{"compound": "orthorhombic GaAlN2", "space_group": "Pmc21, no. 26", "method": "MACE-MPA-0 (machine-learned potential)", "ΔHf [eV atom⁻¹]": -1.00}
{"compound": "monoclinic Cr2VAs2I2", "space_group": "C2/m, no. 12", "system": "+0.8% [001] uniaxial strain", "method": "GGA-PBEsol", "magnetic moment per atom [μB per atom]": 1.27}
{"compound": "rhombohedral AgAl", "space_group": "R-3m, no. 166", "method": "GGA-PBEsol", "elastic stiffness coefficient c13 [GPa]": 69.49, "elastic stiffness coefficient c33 [GPa]": 206.4, "elastic stiffness coefficient c44 [GPa]": 32.48, "νH": 0.382, "polycrystalline longitudinal sound velocity [km/s]": 4.497, "shear sound speed (polycrystalline) [km/s]": 1.966}
{"compound": "tetragonal Ca2TiSnO6", "space_group": "P4/mmm, no. 123", "method": "HSE03", "calculated band gap [eV]": 3.17}